DFT results

An interstitial O atom (O_i) in InGeSe3 (P-31m) was studied in the study of a defect in DD-RSH-CAM (with r²SCAN+rVV10's lattice and size correction), where its defect's acceptor level by DD-RSH-CAM, above the valence-band top equals 1.32 eV and its defect's deepest level by DD-RSH-CAM, from the nearer band edge equals 0.33 eV.

An interstitial H atom (H_i) in ZnGa2SiAs4 (I-42m) was studied in the study of a defect in DD-RSH-CAM (with r²SCAN's lattice and size correction), where its defect's acceptor level by DD-RSH-CAM, above the valence-band top equals 0.96 eV, its defect's deepest level by DD-RSH-CAM, from the nearer band edge equals 0.86 eV, its interstitial hydrogen's donor level below the conduction-band bottom, by DD-RSH-CAM equals 0.86 eV and its formation energy of interstitial H⁺ at the valence-band top, from H2 gas, by DD-RSH-CAM equals 1.08 eV.